[AFQMC on cohesion (with the RPA's size correction)] gallium monobromide (Cmcm): cohesive energy from auxiliary-field quantum Monte Carlo = 2.73 eV per atom, proportion of the cohesion energy arising from correlation effects = 47 %
[PBE] FeYH3 (Pm-3m): crystal density = 5.55 g/cm³, formation energy with respect to competing phases = 85 meV/atom, energy of cohesion = 3.59 eV per atom, DOS(EF) = 0.05 per eV per atom
[r2SCAN] magnesium disulfate (P-1): crystal density = 2.46 g/cm³, formation energy with respect to competing phases = -72 meV/atom, energy of cohesion = 4.54 eV per atom
[r²SCAN+U] VMnNaO4 (Cmcm): largest atom-resolved magnetic moment = 4.15 Bohr magnetons, net magnetization = 0.00 T, lowest energy among non-FM spin configurations, referenced to FM = -4 meV per magnetic atom
[r2SCAN] Ir2Si (Fm-3m): atomic volume = 14.7 Å^3/atom
[r2SCAN] TiUNa2O6 (R3): E_f = -2.95 eV per atom
[r2SCAN] CrGdB4 (Cmmm): shear modulus G = 205.7 GPa, elastic modulus (E) = 459 GPa
[r²SCAN+U] MoOsLiO6 (P42nm): largest atom-resolved magnetic moment = 1.03 Bohr magnetons, net magnetization = 0.00 T, lowest energy among non-FM spin configurations, referenced to FM = -153 meV per magnetic atom